Formula  Symmetry  Theory  Remark  Formation energy [eV/atom]
Sn5CdSe6  Cmm2  r²SCAN  -  -0.31
Al3N2P  Amm2  PBE+D3(BJ)+SOC  doubtful: it includes the strain energy of another functional's geometry  -0.20
MnCd3S4  Amm2  PET-OMat-S (machine-learned potential)  -  -0.62
TaTi3Si3Ge  Pm  PW91  doubtful: it includes the strain energy of another functional's geometry  -0.62
ordered InP0.5As0.5  P213  PET-OMAD-S (machine-learned potential)  -  -0.09
In7P3Sb4  R3m  GGA-PBEsol  -  -0.07
Cu3Sr2O4I2  I4/mmm  MACE-MPA-0 (machine-learned potential)  -  -1.45
CuCdPdLa  F-43m  SevenNet-0 (machine-learned potential)  -  -0.44
WTa2C3  Cmcm  r²SCAN+D3(BJ)  doubtful: it includes the strain energy of another functional's geometry  -0.42
InAu2  P63/mmc  LDA  doubtful: it includes the strain energy of another functional's geometry  -0.09
Fe6Cr6B  Fd-3m  GGA-PBE  -  0.13
B2Te5  I4/m  GGA-PBE  -  0.19